Simulation summary

Ni2SiGe (space group P21)
functional: DFT (LDA)
remark: doubtful: it includes the strain energy of another functional's geometry
mixing energy relative to NiSi and NiGe in the P213 structure: 22.57 meV/atom